## CaSnS2 [P4/mmm], +3% biaxial strain in the (001) plane, other dimensions held
r²SCAN results
ΔE vs. the undeformed cell: 19.09 meV/atom
avg. in-plane stress (+ = tension): 3.916 GPa